Simulation summary

PBE0-1/3 predicts that CaCdC2O6 (space group R-3) has an onset of strong absorption (10 per μm) of 8.447 eV, a reflectance at 589 nm of 5.190 %, a refractive index at 589 nm of 1.590, an extinction coefficient at 589 nm of 0.000, a refractive index at 193 nm of 1.724 and an extinction coefficient at 193 nm of 0.000. PET-OMat-S (machine-learned potential) gives Au2Ag2SnBi (space group Cmcm) a bulk modulus of 77 GPa. hybrid DFT (HSE06) gives Rb2AgAuCl5F (space group Fmm2) (at the lattice parameters of Cs2AgAuCl5F) a mean distance to the nearest neighbour of 2.517 Å and a mean distance from the Rb site to its 12 nearest neighbours of 3.809 Å. PBEsol+DMFT gives Cr5Ir (space group P4/mmm) (+1.5% (001) biaxial strain) a largest lasting moment of a d shell in the paramagnet of 0.458 μB, a largest instantaneous moment of a d shell of 2.045 μB and a mass enhancement of the quasiparticles of 1.341. DFT-PBEsol predicts that SrLa2Pd9 (space group R-3m) (at 8 GPa) has a volume of 17.7 Å³/atom. DFT (LDA) gives Zr2Pt3SSe9 (space group Cm) a mean electron mass of 0.61 m_e. hybrid DFT (HSE06) predicts that KScS2 (space group P63/mmc) has a calculated band gap of 2.85 eV. PBEsol+DMFT gives Ni6AlS2 (space group I4mm) a largest lasting moment of a d shell in the paramagnet of 0.288 μB, a largest instantaneous moment of a d shell of 1.034 μB and a mass enhancement of the quasiparticles of 1.628. DFT-PBEsol gives Pb3CdSSe3 (space group Imm2) (-1% [100] uniaxial strain) a calculated band gap of 0.68 eV. HLE17 gives NaGdO2 (space group R-3m) a net moment of 1.75 μB/atom. DFT-PBEsol predicts that CeNi2In (space group Fm-3m) (at the lattice parameters of CeAu2In) has a density of states within about 0.2 eV of the Fermi level of 1.866 states/eV per atom, a mean Fermi velocity of 2.047 10⁵ m/s and a largest spin moment on one atom of 0.001 μB. DFT-PBEsol predicts that LiZrPtGa (space group F-43m) has an energy of formation of -0.87 eV/atom. DFT (r2SCAN) gives La3CuSnS7 (space group P63) a calculated smallest direct gap of 2.119 eV. PET-OMat-S (machine-learned potential) gives Mg2ZrAu (space group I4/mmm) a shear modulus (Hill average) of 30.24 GPa, a Young's modulus (Hill average) of 80.25 GPa, an elastic constant C11 of 150.1 GPa, an elastic constant C12 of 29.97 GPa, an elastic constant C13 of 61.63 GPa and an elastic constant C33 of 93.55 GPa. hybrid DFT (HSE06) gives B27-titanium monoboride (+1.5% [100] uniaxial strain) a calculated band gap of 0.00 eV. Experimentally, unstrained TiB (Pnma) has a band gap of 0 eV (a metal, no gap). LAK gives Mo2InGaO8 (space group Imm2) a net moment of 0.17 μB/atom. hybrid DFT (HSE06) gives hexagonal La2O3 (space group P-3m1) a mean electron mass of 1.00 m_e. PET-OMat-S (machine-learned potential) gives HfZrTa2N4 (space group R3m) a shear modulus (Hill average) of 105.0 GPa, a Young's modulus (Hill average) of 279.2 GPa, an elastic constant C11 of 405.7 GPa, an elastic constant C12 of 191.6 GPa, an elastic constant C13 of 227.7 GPa and an elastic constant C33 of 351.1 GPa. hybrid DFT (HSE06) gives KAuCdS2 (space group P2/c) (at the lattice parameters of KAuCdSe2) a calculated band gap of 2.90 eV. DFT (LDA) predicts that NpPd2Si2 (space group I4/mmm) (+3.6% (110) biaxial strain, out-of-plane dimension fixed) (remark: not the ground state) has a density of states within about 0.2 eV of the Fermi level of 2.257 states/eV per atom, a spin polarisation near the Fermi level of 69.13 % and a largest spin moment on one atom of 3.464 μB. PET-MAD-S 1.6 (machine-learned potential) gives Mo2GaC (space group R-3m) a bulk modulus of 164 GPa. DFT (r2SCAN) predicts that W2RuCo5 (space group Amm2) (+3% [010] uniaxial strain) has a volume of 11.9 Å³/atom. DFT (r2SCAN) gives TaRuCo2 (space group P4/mmm) (+2.4% uniaxial strain along [100]) (remark: without LO-TO splitting) a top optical phonon of 241 cm-1. HSE06+D3 gives C2HCl5 (space group Pnma) a lattice constant a of 10.62 Å, a lattice constant b of 10.86 Å, a lattice constant c of 6.344 Å, a density of 1.837 g/cm³, a mean distance to the nearest neighbour of 1.563 Å and a shortest distance from C to its first shell of neighbours of 1.089 Å. vdW-DF3-opt2 predicts that Al6Si5 (space group R-3c) (at 20 GPa) (remark: doubtful: the gap is so narrow that the bands may be inverted) has a hole mass (harmonic mean over directions) of 0.350 m_e. rev-vdW-DF2 predicts that W2Mo2SeTe7 (space group P3m1) (+1% [1-100] uniaxial strain) has a mean electron mass of 0.79 m_e. MACE-MPA-0 (machine-learned potential) predicts that Tl2MnSnTe4 (space group I-42m) has a bulk modulus of 21 GPa. PET-OMAD-S (machine-learned potential) gives V3Co (space group Pm-3n) (-1% [001] uniaxial strain) an energy relative to the unstrained cell of 1.101 meV/atom and a uniaxial stress, positive in tension of -3.035 GPa. DFT-PBEsol gives pyrochlore sodium tantalate a calculated smallest direct gap of 3.095 eV. In experiments on NaTaO3 (perovskite, Pnma), the band gap is 4.0 eV (powder, solid-state synthesis at 850 °C). GW (G0W0 from PBEsol) predicts that Cd3S2Te (space group Cm) (+3% biaxial strain in the (001) plane) has a calculated smallest direct gap of 1.045 eV. DFT (r2SCAN) gives TaCr2B4 (space group Immm) a lattice constant a of 3.006 Å, a lattice constant b of 3.093 Å, a lattice constant c of 13.12 Å, a density of 8.935 g/cm³ and a mean distance to the nearest neighbour of 1.974 Å. DFT-PBEsol predicts that BeHg3S4 (space group P-43m) (at 1 gigapascals) has an onset of strong absorption (10 per μm) of 2.092 eV, a reflectance at 589 nm of 30.46 %, a refractive index at 589 nm of 3.390, an extinction coefficient at 589 nm of 0.476, a refractive index at 193 nm of 2.156 and an extinction coefficient at 193 nm of 1.564.